{"compound": "Si4O5N2 (amorphous)", "system": "reaction Si-O + H2 → Si-H + H-O of one molecule with one Si-O bond, bare-glass geometry at one representative 1.63 Å bond, attacked Si (2 O, 2 N), leaving O (2 Si, 152° to the bond)", "method": "r2SCAN+rVV10", "remark": "a learned potential made the glass", "Bader charge on the attacked Si atom [e]": 3.18, "Bader charge on the leaving O atom [e]": -1.65}
{"compound": "amorphous In-Ga oxide (In:Ga = 1:1)", "system": "In atom (bonded to 5 O at 2.08 to 2.22 Å), defect-free, quenched sample 6", "method": "HSE06 on r2SCAN geometries", "remark": "such values missed their lab check, which had only other elements; a learned potential made the glass", "C_Q (e²qQ/h) of ¹¹⁵In [MHz]": -121}
{"compound": "clean Ir(111)", "system": "ordered monolayer of the alkyne C20H38 (R-C≡CH → RCC* + ½ H2, R = octadecyl), 2-molecule cell, 4.49 molecules/nm²", "method": "optB88-vdW on rev-vdW-DF2 geometries", "remark": "this kind of calculation missed its lab check; such changes were mostly too negative; noisy by about 0.05 eV", "work function shift ΔΦ on coating [eV]": -2.17}
{"compound": "OH-terminated amorphous InGaZnO4 (6.9 OH nm⁻²)", "system": "band of the bend of OH bonded to Ga and In (mixed with the Hf-O stretch of OH bonded to Hf and In; the lower in wavenumber of 2 such; one mode per cell) at the reacting site before the step O-H* + O-HfCl3* → (O)2HfCl2* + HCl (earlier: HfCl4 binds at O-H and loses Cl as HCl), cell covering 1.2 square nanometres", "method": "DFT-PBEsol", "remark": "not checked against measurements; one small patch, and a learned potential made the glass", "IR band intensity per simulation cell (electric field along the surface normal) [km/mol]": 2.8}
{"compound": "an O vacancy near the interface of nitrided SiO2 on Si(001)", "system": "0.9 Å into the Si from interface 1, at a site bonded to 2 Si", "method": "DFT-HSE06", "remark": "one site in one model; one charge is only metastable; this method missed its lab check", "trap energy E_T − E_V for the 0/-2 transition, with respect to the a-SiO2 valence band [eV]": 6.07, "depth of the (0/-2) defect level below the conduction band edge of amorphous SiO2 [eV]": 1.40, "Fermi energy relative to the Si VBM at which charge states -1 and -2 are equally stable [eV]": 1.52, "trap level depth E_c − E_t for the -1/-2 transition, relative to E_c of silicon [eV]": -0.39, "trap energy E_T − E_V for the -1/-2 transition, with respect to the a-SiO2 valence band [eV]": 5.33, "depth of the (-1/-2) defect level below the conduction band edge of amorphous SiO2 [eV]": 2.14}
{"compound": "thermal ALD of Mo5Si3 on Si-terminated Mo5Si3(110) using Mo(CO)6 and then SiH2I2", "system": "doses: 10 Pa for 2 s then 100 Pa for 10 s, with 5 s purges", "method": "a mean-field microkinetic model on optB88-vdW//rev-vdW-DF2 (worse than guessing on published processes)", "remark": "this model missed its lab check; growth from the precursor alone may be false; the model has no sink for the precursor's carbon, so any that stays limits growth; some by-products' volatility is assumed; unlimited, CVD-like growth from an endless supply of gas, off the film's composition, with solid SiC favoured", "net GPC (Mo, 300 °C) [atoms/nm²]": 0.44, "net GPC (Si, 300 °C) [atoms/nm²]": 0.89}
{"compound": "a-GaZnO (Ga:Zn = 1:5)", "system": "Zn atom (bonded to 3 O; to 4 O without the defect; 2.43 Å from the defect) at an O vacancy holding two H (charge +2; as one H on metal and a hydroxyl; the missing O was bonded to 4 Zn; nearest metals Zn at 1.9 Å, Zn at 2.0 Å, Zn at 2.4 Å, Zn at 2.7 Å and Zn at 3.5 Å)", "method": "LAK on r2SCAN geometries", "remark": "such values missed their lab check; a learned potential made the glass", "⁶⁷Zn quadrupole coupling constant (C_Q) [MHz]": 46.4}
{"compound": "wurtzite ZnO", "space_group": "P63mc", "system": "Ag on Zn's site next to In on Zn's site, charge +1, spin 1/2, about C1 symmetry, nucleus: In with 4 O at 2.01 to 2.06 Å, part of the defect, 3.55 Å from the atom with the most spin", "method": "r2SCAN on HSE06 geometries", "remark": "rough, as it's sensitive to the k-mesh; the isotropic part lacks core polarization", "Fermi contact hyperfine parameter a of ¹¹⁵In [MHz]": -6.44, "¹¹⁵In dipolar hyperfine coupling T (A∥ = A_iso + 2T) [MHz]": -0.28}